ordered PbTe0.5S0.5 (Pmmm) by DFT-HSE06 → formation energy per atom -0.48 eV/atom
Hf4N3 (R3m), Nb replacing Hf (Nb_{Hf}) (site 2 of 4), substituted fraction x = 1/16 by optB88-vdW → electronic DOS in a window of about ±0.4 eV centered on the Fermi energy 0.430 states/eV per atom
PtNbGe(11-20) (P-6m2), d_slab = 6.5 Å by DFT-PBEsol → electronic DOS in a window of about ±0.2 eV centered on the Fermi energy 0.878 states/eV per atom
CuYBC (P4/nmm), Mn replacing Cu (Mn_{Cu}), substituted fraction x = 1/8 by optB88-vdW (remark: doubtful: it includes the strain energy of another functional's geometry) → energy of substitution -0.16 eV
Zr4N3 (C2/m), neutral N vacancy (site 2 of 2), 42-atom cell by DFT-r2SCAN → average nearest-neighbor outward relaxation at the defect site 0.044 Å, largest host-atom relaxation distance 0.083 Å
Nb2PdS6 (C2/m), Br replacing S (Br_{S}) (site 2 of 3), substituted fraction x = 1/18 by r2SCAN+D3(BJ) → energy of substitution 0.21 eV
Ag3CsSe2 (C2/m) by DFT-HSE06 → shortest interatomic distance 2.615 Å
CdPb5S6(010) (C2/m), d_slab = 6.2 Å by DFT-r2SCAN → γ_surf 0.60 J m⁻²